Simulation summary

## Pt4S3Te5 in P3m1, I substituting for Te (site 2 of 5), 1 in 20
r2SCAN+D3(BJ) results
density of states within about 0.4 eV of the Fermi energy: 0.333 states/eV per atom

## Sc6AsP2Sb3 in C2/m
PBEsol results
density of states within about 0.4 eV of the Fermi energy: 0.276 states/eV per atom
Voigt–Reuss–Hill shear modulus: 45.75 GPa
isotropic Young's modulus in the Voigt–Reuss–Hill (VRH) scheme: 116.5 GPa
maximum phonon frequency at Γ (simulation cell): 301.9 cm⁻¹
formation energy referenced to the R-3m phases of Sc2AsSb and Sc2PSb: 2.131 meV atom⁻¹
ν_VRH: 0.273

## Ta16V2N9 in C2/m, middle pair
BEEF-vdW results
density of states within about 0.4 eV of the Fermi energy: 0.431 states/eV per atom

## BaIrRhB2 in I-4m2, neutral H interstitial, 25-atom cell
LDA results
density of states within about 0.4 eV of the Fermi energy: 0.282 states/eV per atom

## Y2HfP3 in P-3m1, neutral missing Y atom, 24-atom cell
r2SCAN+SOC results
density of states within about 0.4 eV of the Fermi energy: 0.191 states/eV per atom

## Nb2Pd9Bi in P4/mmm
r2SCAN-L results
density of states within about 0.4 eV of the Fermi energy: 0.732 states/eV per atom

## Pt2Te3 in C2/m, Li-for-Pt substitution (next to 3 Pt and 3 Te), 1 in 12
r2SCAN+rVV10 results
density of states within about 0.4 eV of the Fermi energy: 0.342 states/eV per atom

## Ag6Al in R-3, neutral missing Al atom, 28-atom cell
r2SCAN results
density of states within about 0.4 eV of the Fermi energy: 0.278 states/eV per atom

## Pt2NiAl3 in P-4m2, Pd-for-Pt substitution, 1 in 8
PBEsol results
density of states within about 0.4 eV of the Fermi energy: 0.508 states/eV per atom

## ordered Ta0.2Nb1.8C in P3m1, B-for-C substitution (site 2 of 5), 20% B
r2SCAN+SOC results
density of states within about 0.4 eV of the Fermi energy: 0.461 states/eV per atom

## LaZrNi8B2 in P6/mmm
rev-vdW-DF2 results
density of states within about 0.4 eV of the Fermi energy: 0.614 states/eV per atom

## PdAu3Ag5Sn3 in P3m1, neutral Pd vacancy, 48-atom cell
r2SCAN results
density of states within about 0.4 eV of the Fermi energy: 0.327 states/eV per atom

## PtAu3 in Pmm2, Zn substituting for Pt, 1 in 8
LDA results
density of states within about 0.4 eV of the Fermi energy: 0.398 states/eV per atom

## CrTi2Ge2 in P4/mbm, Ta-for-Ti substitution, 1 in 12
PBEsol results
density of states within about 0.4 eV of the Fermi energy: 0.627 states/eV per atom

## Ca6VO8 in Fm-3m, Na substituting for Ca, 1 in 12
PBEsol results
remark: doubtful: the average over energy may be far from the value at the Fermi level itself, and can even change the other way
density of states within about 0.4 eV of the Fermi energy: 0.278 states/eV per atom
spin polarization near the Fermi level: 72.14 %

## In4Al2N3P3 in Cm, neutral missing In atom (next to 1 N and 3 P), 36-atom cell
SG4 results
density of states within about 0.4 eV of the Fermi energy: 0.126 states/eV per atom

## Y8SiTe3Se3 in R-3m
OFR2 results
density of states within about 0.4 eV of the Fermi energy: 0.464 states/eV per atom

## Co4Pd8Ni3Pt in R3m
SOGGA11 results
density of states within about 0.4 eV of the Fermi energy: 1.264 states/eV per atom
spin polarization near the Fermi level: -46.04 %
highest spin magnetic moment among all atomic sites: 1.898 μ_B

## ZrPtGa in P63/mmc, neutral Zr-on-Pt antisite defect, 36-atom cell
HISS results
density of states within about 0.4 eV of the Fermi energy: 0.456 states/eV per atom

## Mg4Ta3TiN8 in R-3m, neutral Ti-on-Mg antisite defect (site 1 of 2), 32-atom cell
r2SCAN results
density of states within about 0.4 eV of the Fermi energy: 0.292 states/eV per atom

## primitive tetragonal YRh4B4
HSE06 results
density of states within about 0.4 eV of the Fermi energy: 0.316 states/eV per atom

## PdGeTe in P213
PBEsol results
density of states within about 0.4 eV of the Fermi energy: 0.319 states/eV per atom

## Cs2NaNbOF5 in I4mm
PBEsol results
density of states within about 0.4 eV of the Fermi energy: 0.293 states/eV per atom

## Ag5InSn in C2/c, Al-for-In substitution, 1 in 4
r2SCAN results
density of states within about 0.4 eV of the Fermi energy: 0.249 states/eV per atom